First-principles data

* gas-phase dissociation W(CO)4(thf)⁺ → W(CO)3(thf) + CO⁺, thf: tetrahydrofuran: ωB97M-V//ωB97X-D3(BJ) (remark: not checked against measurements; far from the other functionals) reaction energy for dissociation at 0 K 9.21 eV
* gas-phase dissociation Se(OiPr)2⁺ → Se(OiPr)⁺ + OiPr: ωB97M-V//ωB97X-D3(BJ) (remark: not checked against measurements) reaction energy for dissociation at 0 K 3.01 eV
* the gas-phase dissociation Ru(CO)3(NCMe)⁻ (rearranged) → Ru(CO)2(NCMe)⁻ + CO, NCMe: acetonitrile: ωB97M-V//ωB97X-D3(BJ) (remark: not checked against measurements; the ion may have a lower form) reaction energy for dissociation at 0 K 1.04 eV
* gas-phase dissociation CoCl2(thf)⁻ (in loosely held pieces) → CoCl(thf) + Cl⁻, thf: tetrahydrofuran: ωB97M-V//ωB97X-D3(BJ) (remark: not checked against measurements) reaction energy for dissociation at 0 K 2.06 eV
* gas-phase dissociation ScCp2(SiH3)⁻ → ScCp(SiH3) + Cp⁻: ωB97M-V//ωB97X-D3(BJ) (remark: not checked against measurements) reaction energy for dissociation at 0 K 3.37 eV
* gas-phase dissociation TePhCl⁻ → TePh + Cl⁻: ωB97M-V//ωB97X-D3(BJ) (remark: not checked against measurements) reaction energy for dissociation at 0 K 0.64 eV
* gas-phase dissociation NbF5(thf)⁺ (in loosely held pieces) → NbF5⁺ + THF, thf: tetrahydrofuran: ωB97M-V//ωB97X-D3(BJ) (remark: not checked against measurements) reaction energy for dissociation at 0 K 4.33 eV
* the gas-phase dissociation MgCp(vinyl)⁺ → MgCp⁺ + C2H3: ωB97M-V//ωB97X-D3(BJ) (remark: not checked against measurements) reaction energy for dissociation at 0 K 1.41 eV
* gas-phase dissociation MoO2H(iPr-amd)⁻ → MoO2(iPr-amd) + H⁻, iPr-amd: N,N'-diisopropylacetamidinato: ωB97M-V//ωB97X-D3(BJ) (remark: not checked against measurements) reaction energy for dissociation at 0 K 2.71 eV
* gas-phase dissociation MoCl5(hmds)⁻ → MoCl4(hmds)⁻ + Cl, hmds: bis(trimethylsilyl)amido: ωB97M-V//ωB97X-D3(BJ) (remark: not checked against measurements; far from the other functionals) reaction energy for dissociation at 0 K 1.51 eV
* the gas-phase dissociation GaCp3⁻ → GaCp2⁻ (rearranged) + Cp: ωB97M-V//ωB97X-D3(BJ) (remark: not checked against measurements) reaction energy for dissociation at 0 K 0.53 eV
* gas-phase dissociation Y(OH)(OEt)2⁺ → Y(OH)(OEt)⁺ + OEt: ωB97M-V//ωB97X-D3(BJ) (remark: not checked against measurements; a structure keeps a stray imaginary mode) reaction energy for dissociation at 0 K 1.60 eV
* gas-phase dissociation Se(NH2)(OtBu)⁻ → Se(NH2)⁻ + OtBu: ωB97M-V//ωB97X-D3(BJ) (remark: not checked against measurements) reaction energy for dissociation at 0 K 1.17 eV
* gas-phase dissociation CoCp(NCMe)⁺ (rearranged) → CoCp + MeCN⁺, NCMe: acetonitrile: ωB97M-V//ωB97X-D3(BJ) (remark: not checked against measurements) reaction energy for dissociation at 0 K 7.50 eV
* gas-phase dissociation ScH(NMe2)2⁺ → ScH(NMe2)⁺ + NMe2: ωB97M-V//ωB97X-D3(BJ) (remark: not checked against measurements) reaction energy for dissociation at 0 K 2.18 eV
* gas-phase dissociation CrO2(NEtMe)2⁺ → CrO2(NEtMe) + NEtMe⁺ (rearranged): ωB97M-V//ωB97X-D3(BJ) (remark: not checked against measurements; the double hybrid and the other functionals disagree; spin-contaminated) reaction energy for dissociation at 0 K -0.03 eV